DFT results

We ran r2SCAN on the (110) facet of NbIr5Ga4 [No. 123] (6.2 Å film) (remark: doubtful) and found that its DOS within ~0.2 eV of EF is 0.651 states/eV per atom.